crystal & symmetry & case & functional & remark & result \\
\hline
polar Pca2_1 Hf0.5Zr0.5O2(001) slab between the Ti faces of two TiN(111) electrodes shorted together & - & 8 cation planes thick, ordered alloy, rock-salt TiN strained to fit the film, single domain, polarization counted from cubic fluorite, with Al in place of all the outermost cations and 1/2 O removed for each outermost cation at its top interface, polarized toward the top interface, planes counted from the interface that the polarization points away from & r²SCAN+rVV10 & not checked against measurements; an interface reacted & plane-resolved DOS at E = E_F in cation plane no. 1 0.23 per eV per cation; plane-resolved DOS at E = E_F in cation plane no. 2 0.013 per eV per cation; plane-resolved DOS at E = E_F in cation plane no. 3 0.0018 per eV per cation; plane-resolved DOS at E = E_F in cation plane no. 4 0.00020 per eV per cation; plane-resolved DOS at E = E_F in cation plane no. 5 0.00034 per eV per cation; plane-resolved DOS at E = E_F in cation plane no. 6 0.0030 per eV per cation \\
CH3 adsorbed on Si-terminated CoSi2(111) precovered with 2.7 Me-amd per nm² & - & 1.49 nm² cell, Me-amd: N,N'-dimethylacetamidinate & r²SCAN+rVV10//rev-vdW-DF2 & the same calculation in rev-vdW-DF2 missed its lab check on clean surfaces; the layer has a lower arrangement that the search missed & adsorbate binding energy (negative = attractive) -2.24 eV \\
C replacing O, plus added H, near the interface of an amorphous Al2O3 layer on amorphous InGaZnO4 & - & 0.1 Å into the a-InGaZnO4 from interface 2 & HSE06 hybrid DFT & one site in one model; one charge is only metastable; the glass itself may hold the carrier; the passivant doesn't stay bonded at the defect; its depth differs with its charge; this method missed its lab check & (+1/0) charge transition level above the a-InGaZnO4 VBM 3.04 eV \\
clean Si(001)-2×1, with its top two layers of Ge & - & neutral N atom on Si's site, 2.36 nm² cell & r²SCAN+rVV10 & this method missed its lab check; includes a rearrangement of the surface & third-layer segregation energy under a dimer row, referenced to the ninth layer, negative if favourable -1.04 eV; E_seg(9→4), inter-row site, negative = favourable -0.14 eV; segregation energy from the ninth to the fourth atomic layer (under a dimer row), negative if favourable -1.26 eV; E_seg, 9th → 6th layer (negative if favorable) -0.05 eV \\
amorphous In-Ga-Zn oxide (In:Ga:Zn = 1:4:1) & - & O atom (bonded to 1 In and 2 Ga; 2.37 Å from the defect) at interstitial H (charge -1; as a hydroxyl; nearest metals Ga at 2.4 Å, Zn at 2.4 Å, Ga at 2.5 Å, Ga at 2.5 Å and In at 2.8 Å) & r2SCAN meta-GGA & such values missed their lab check; a learned potential made the glass; metals trap two of the electrons, and in HSE06 such forms are almost never as stable as charge +1 & C_Q(¹⁷O) 5.21 MHz; quadrupolar asymmetry 0.12 \\
gas-phase protolysis Ti(N(CH3)2)2Cl2 + HCl → Ti(N(CH3)2)Cl3 + HN(CH3)2 & - & - & ωB97X-D3(BJ) & - & Δ‡S at 298 K and 1 bar (singlet PES, referenced to separated reactants) -146.1 J/(mol K); ZPE correction to the singlet barrier height measured from the isolated reactants 1.9 kJ mol⁻¹ \\
m-HfO2 & - & magnesium substituting for hafnium complexed with carbon substituting for oxygen, charge -1, spin 1/2, on the O site with 3 Hf at a mean 2.08 Å, about C1 symmetry, nucleus: Hf with 7 O at 2.03 to 2.23 Å, 3.08 Å from the atom with the most spin & PBEsol on HSE06 geometries & this charge is never the stable one & N↑ − N↓ in the atom's Voronoi cell 0.016 electrons \\
α-Al2O3 & R-3c & C on O's site next to interstitial H, net spin 0 μB at charge +1 and 1 μB at charge 0 & r2SCAN meta-GGA & - & generalised configuration coordinate offset ΔQ between the +1 and 0 charge states 3.55 amu^½ Å; maximum displacement of any atom between the q = +1 and q = 0 geometries 0.64 angstrom \\
α-cristobalite SiO2(101) surface carrying 4.9 OCH3 per nm² & - & one impact of a neutral 25 eV Ar atom, incident along the surface normal, path 2.00 Å from H at 1.9 Å above the top and 1.51 Å from H at 0.6 Å above the top, substrate at 0 K, depths relative to the highest host atom, positive downward & r²SCAN molecular dynamics & the total energy wasn't well conserved; one trajectory, not a mean & total kinetic energy of the slab atoms after 292.7 fs 4.41 eV \\
GeO2 with an amorphous structure & - & one H2O molecule, static geometry at the minimum-energy site of one simulation cell, centre 2.35 Å from the closest atom of the guest-free glass, closest contact H···O = 1.74 Å & r²SCAN+rVV10 & a learned potential made the glass & q_Bader(molecule) 0.06 e; maximum intramolecular bond distance 0.989 angstrom; maximum atomic displacement of the glass 0.39 angstrom; deformation energy of the glass 0.81 eV \\
[Cu(C7H6N2)(H2O)5]²⁺ in aqueous solution & - & octahedral, doublet, ligand bound by 1 ring N, protonated at ring N; ligand, in any protonation state: benzimidazole & ωB97M-V/SMD//B3LYP-D4 with no outer waters & - & Cu–N(ring) Wiberg bond index 0.29; WBI_min(Cu–OH2) 0.07; highest Wiberg bond index (WBI) between Cu and a coordinated water molecule 0.17 \\
ZnO(10-10) (wurtzite, P6_3mc, clean surface) & - & etch step *OH + *OH → *O + H2O(g) (H2O forming from OH and a neighbouring OH; once the site has reacted with 2 HBr), simulation box with 1.34 nm² in-plane area & transition-state theory on HSE06-D3(BJ)//r²SCAN+rVV10 & not checked against measurements; the initial surface may have a lower form; the products lie above the transition state & common logarithm of the barrier-crossing rate coefficient in s⁻¹ at 25 °C -20.4; common logarithm of the barrier-crossing rate coefficient in s⁻¹ at 250 °C -5.8; common logarithm of the barrier-crossing rate coefficient in s⁻¹ at 600 °C 2.0 \\